DFT results

[r2SCAN+rVV10] Pnnm RuSb₂ (101) covered by Fm3̄m TiN (100) (remark: this method failed a lab check: work of separation): work of separation = 1.41 J m⁻²